At the r2SCAN level, a Ga atom (bonded to 4 O; 3.24 Å from the defect) at an O vacancy with one H 2.1 Å away (charge -1; as H on metal; the missing O was bonded to 1 In, 1 Ga and 1 Zn; the metals nearest to the vacant site are Zn at 1.5 Å, Ga at 1.6 Å, In at 2.4 Å, Ga at 3.1 Å and Zn at 3.3 Å) in amorphous In-Ga-Zn oxide (In:Ga:Zn = 1:3:2) (remark: not checked against measurements; a learned potential made the glass; the structure isn't a minimum in HSE06; metals trap two of the electrons, and in HSE06 such forms are almost never as stable as charge +1; without the cell's charged background, about 0.2 eV higher per unit of positive charge; with the core hole its sign may differ) shows a Ga 1s XPS binding energy shift (initial-state approximation) referenced to the mean of all Ga sites in the defect-free film of -0.29 eV and a ΔE$_B$(Ga 1s, initial state) with respect to the same site in the defect-free cell of -0.23 eV.

At the r2SCAN level, a Ga atom (bonded to 5 O; 3.10 Å from the defect) at an O vacancy holding two H (charge 0; as two H on metals; the missing O was bonded to 1 In, 1 Ga and 1 Zn; nearest metals Ga at 1.8 Å, Zn at 1.9 Å, In at 2.2 Å, Ga at 3.2 Å and Ga at 3.5 Å) in amorphous indium gallium zinc oxide with an atomic ratio of In:Ga:Zn = 3:2:1 (remark: not checked against measurements; a learned potential made the glass; with the core hole its sign may differ) shows a Ga 1s XPS binding energy shift (initial-state approximation) referenced to the mean of all Ga sites in the defect-free film of 0.06 eV and a ΔE$_B$(Ga 1s, initial state) with respect to the same site in the defect-free cell of -0.01 eV.

At the r2SCAN level, a Ga atom (bonded to 4 O; 3.99 Å from the defect) at an O vacancy with one H 2.8 Å away (charge -1; as H on metal; the missing O was bonded to 2 Ga and 2 Zn; the metals nearest to the vacant site are Ga at 1.5 Å, Ga at 1.6 Å, Zn at 2.5 Å, Zn at 2.8 Å and Ga at 3.6 Å) in amorphous InGaZnO$_4$ with a low mass density of 5.24 g cm⁻³ (remark: not checked against measurements; a learned potential made the glass; metals trap two of the electrons, and in HSE06 such forms are almost never as stable as charge +1; without the cell's charged background, about 0.2 eV higher per unit of positive charge; with the core hole its sign may differ) shows a Ga 1s XPS binding energy shift (initial-state approximation) referenced to the mean of all Ga sites in the defect-free film of -0.01 eV and a ΔE$_B$(Ga 1s, initial state) with respect to the same site in the defect-free cell of -0.08 eV.

According to r2SCAN, a Ga atom (bonded to 4 O; 3.53 Å from the defect) (the lower in shift of 2 such) at an O vacancy (charge +2; the missing O was bonded to 4 Ga; nearest metals Ga at 2.1 Å, Ga at 2.1 Å, Ga at 2.3 Å, Ga at 2.4 Å and Ga at 3.1 Å) in amorphous Ga2O3 (remark: not checked against measurements; a learned potential made the glass; without the cell's charged background, about 0.2 eV higher per unit of positive charge; with the core hole its sign may differ) has a Ga 1s XPS binding energy shift (initial-state approximation) referenced to the mean of all Ga sites in the defect-free film of 0.56 eV and a ΔE$_B$(Ga 1s, initial state) with respect to the same site in the defect-free cell of 0.41 eV.

At the r2SCAN level, a Ga atom (bonded to 5 O; 2.46 Å from the defect) at an O vacancy holding one H (charge +1; as H on metal; the missing O was bonded to 2 In and 2 Ga; nearest metals Ga at 2.0 Å, In at 2.0 Å, In at 2.2 Å, Ga at 2.5 Å and Ga at 3.7 Å) in amorphous In-Ga mixed oxide with a molar In-to-Ga ratio of 2:1 (remark: not checked against measurements; a learned potential made the glass; without the cell's charged background, about 0.2 eV higher per unit of positive charge; with the core hole its sign may differ) shows a Ga 1s XPS binding energy shift (initial-state approximation) referenced to the mean of all Ga sites in the defect-free film of 0.27 eV and a ΔE$_B$(Ga 1s, initial state) with respect to the same site in the defect-free cell of 0.10 eV.

At the r2SCAN level, a Ga atom (bonded to 4 O; 2.56 Å from the defect) at interstitial H (charge +1; as a hydroxyl; nearest metals Zn at 2.5 Å, Ga at 2.6 Å, In at 2.6 Å, In at 2.7 Å and In at 2.7 Å) in amorphous indium gallium zinc oxide with an atomic ratio of In:Ga:Zn = 2:3:1 (remark: not checked against measurements; a learned potential made the glass; without the cell's charged background, about 0.2 eV higher per unit of positive charge; with the core hole its sign may differ) shows a Ga 1s XPS binding energy shift (initial-state approximation) referenced to the mean of all Ga sites in the defect-free film of -0.52 eV and a ΔE$_B$(Ga 1s, initial state) with respect to the same site in the defect-free cell of 0.15 eV.

At the r2SCAN level, a Ga atom (bonded to 4 O; 3.08 Å from the defect) at an O vacancy (charge +2; the missing O was bonded to 4 Ga; nearest metals Ga at 2.1 Å, Ga at 2.3 Å, Ga at 2.4 Å, Ga at 2.7 Å and Ga at 3.1 Å) in amorphous In-Ga mixed oxide with a molar In-to-Ga ratio of 1:5 (remark: not checked against measurements; a learned potential made the glass; includes a lasting rearrangement of the glass; without the cell's charged background, about 0.2 eV higher per unit of positive charge; with the core hole its sign may differ) shows a Ga 1s XPS binding energy shift (initial-state approximation) referenced to the mean of all Ga sites in the defect-free film of -0.22 eV and a ΔE$_B$(Ga 1s, initial state) with respect to the same site in the defect-free cell of -0.01 eV.

According to r2SCAN, a Ga atom (neighbours O at 1.87, 1.89, 1.90, 1.91 and 2.34 Å; nearest metal Ga at 2.86 Å) in amorphous In-Ga mixed oxide with a molar In-to-Ga ratio of 1:2 (defect-free, melt-quenched sample 5) (remark: not checked against measurements; a learned potential made the glass) has a Ga 1s XPS binding energy shift (initial-state approximation) referenced to the mean of all Ga sites in the defect-free film of 0.15 eV.

At the r2SCAN level, a Ga atom (bonded to 4 O and 1 H; to 5 O without the defect; 1.79 Å from the defect) at an O vacancy holding two H (charge 0; as two H on metals; the missing O was bonded to 3 Ga and 1 Zn; nearest metals Ga at 1.7 Å, Ga at 2.0 Å, Ga at 2.4 Å, Zn at 2.7 Å and Ga at 3.5 Å) in amorphous indium gallium zinc oxide with an atomic ratio of In:Ga:Zn = 1:4:1 (remark: not checked against measurements; a learned potential made the glass; with the core hole its sign may differ) shows a Ga 1s XPS binding energy shift (initial-state approximation) referenced to the mean of all Ga sites in the defect-free film of 0.06 eV and a ΔE$_B$(Ga 1s, initial state) with respect to the same site in the defect-free cell of 0.47 eV.

At the r2SCAN level, a Ga atom (bonded to 4 O; 3.67 Å from the defect) at an O vacancy (charge 0; the missing O was bonded to 1 Ga and 2 Zn; nearest metals Ga at 1.4 Å, Zn at 1.5 Å, Zn at 1.8 Å, Ga at 3.3 Å and Ga at 3.4 Å) in amorphous Ga-Zn mixed oxide with a molar Ga-to-Zn ratio of 1:1 (remark: not checked against measurements; a learned potential made the glass; with the core hole its sign may differ) shows a Ga 1s XPS binding energy shift (initial-state approximation) referenced to the mean of all Ga sites in the defect-free film of -0.13 eV and a ΔE$_B$(Ga 1s, initial state) with respect to the same site in the defect-free cell of -0.09 eV.

At the r2SCAN level, a Ga atom (neighbours O at 1.88, 1.93, 1.97, 2.00, 2.02 and 2.22 Å; nearest metal Ga at 2.96 Å) in amorphous indium gallium zinc oxide with an atomic ratio of In:Ga:Zn = 5:1:3 (defect-free, melt-quenched sample 6) (remark: not checked against measurements; a learned potential made the glass) shows a Ga 1s XPS binding energy shift (initial-state approximation) referenced to the mean of all Ga sites in the defect-free film of -0.20 eV.

At the r2SCAN level, a Ga atom (bonded to 5 O; 3.95 Å from the defect) at an O vacancy (charge 0; the missing O was bonded to 2 Ga and 1 Zn; nearest metals Ga at 1.6 Å, Ga at 1.6 Å, Zn at 2.3 Å, Ga at 2.9 Å and Ga at 3.2 Å) in amorphous Ga-Zn mixed oxide with a molar Ga-to-Zn ratio of 5:1 (remark: not checked against measurements; a learned potential made the glass; with the core hole its sign may differ) shows a Ga 1s XPS binding energy shift (initial-state approximation) referenced to the mean of all Ga sites in the defect-free film of -0.13 eV and a ΔE$_B$(Ga 1s, initial state) with respect to the same site in the defect-free cell of -0.15 eV.